PET-OMAD-S (machine-learned potential) gives PtBiTe [Pmn2_1, no. 31] (ε = +2.4% along [001], all other strain components zero) an energy relative to the unstrained cell of 5.739 meV/atom and a uniaxial stress, positive in tension of 2.910 GPa.

HSEsol gives Ga4Al3P3Sb4 [R3m, no. 160] a calculated band gap of 0.19 eV.

r²SCAN+rVV10 predicts that HfIrRhNi [Pmmm, no. 47] has an energy of formation of -0.73 eV/atom.

PET-OMat-S (machine-learned potential) predicts that NbVPd8 [Cmmm] has an energy of formation of -0.19 eV/atom.

GFN1-xTB (tight binding) gives SC16 GaAs a lowest optical phonon at the zone centre (negative if imaginary) of 52.50 cm⁻¹.

PET-OMAD-S (machine-learned potential) gives Y2InAlN4 [P3m1, no. 156] a lowest optical phonon at the zone centre (negative if imaginary) of 51.73 cm⁻¹.

r2SCAN gives Sc4InGa [Amm2, no. 38] a volume of 21.7 Å³/atom.

HSE06 predicts that Sr3CaS3O [P4/mmm] has a volume of 24.4 Å³/atom.